Simulation summary

We ran r2SCAN on double perovskite Sr$_2$NdSbO$_6$ and found that its mass per unit volume is 6.03 g cm⁻³ and its formation energy ΔE$_{cp}$ relative to the most competing phases is -26 meV per atom. As measured, Sr2NdSbO6 (tetragonal) has a density of 6.13 g/cm³. When BaPd (P63/mmc) is calculated with PBEsol, the mass per unit volume is 6.83 g cm⁻³ and the D(E$_F$) is 0.22 per eV per atom. We ran r2SCAN on CsBeScSe$_3$ (Cmcm, no. 63) and found that its mass per unit volume is 4.36 g cm⁻³, its formation energy ΔE$_{cp}$ relative to the most competing phases is -36 meV per atom and its cohesive energy E$_c$ is 4.26 eV/atom. When rock-salt HfN (Fm-3m) is calculated with r2SCAN+rVV10, the mass per unit volume is 13.90 g cm⁻³, the cohesive energy E$_c$ is 7.76 eV/atom and the D(E$_F$) is 0.294 per eV per atom. In experiments on HfN (Fm-3m), the density is 14 g/cm³ and the cohesive energy is 7.57 eV per atom (cubic, atomization energy from thermochemical data at 298 K). We ran r2SCAN+rVV10 on Tl2ZnSiS4 (I-4) and found that its mass per unit volume is 5.47 g cm⁻³, its formation energy ΔE$_{cp}$ relative to the most competing phases is 58 meV per atom and its cohesive energy E$_c$ is 3.64 eV/atom. When Ni$_2$Ga$_3$Sb (R3m, no. 160) is calculated with r2SCAN, the mass per unit volume is 7.69 g cm⁻³, the formation energy ΔE$_{cp}$ relative to the most competing phases is 77 meV per atom, the cohesive energy E$_c$ is 3.68 eV/atom and the D(E$_F$) is 0.32 per eV per atom. We ran r2SCAN on NaBa$_2$La(CN$_2$)$_4$ (P422, no. 89) and found that its mass per unit volume is 4.20 g cm⁻³, its formation energy ΔE$_{cp}$ relative to the most competing phases is 42 meV per atom and its cohesive energy E$_c$ is 5.71 eV/atom. We ran r2SCAN+rVV10 on In$_4$AsP$_3$ (P6$_3$mc, no. 186) and found that its mass per unit volume is 4.98 g cm⁻³, its formation energy ΔE$_{cp}$ relative to the most competing phases is 8 meV per atom and its cohesive energy E$_c$ is 3.38 eV/atom.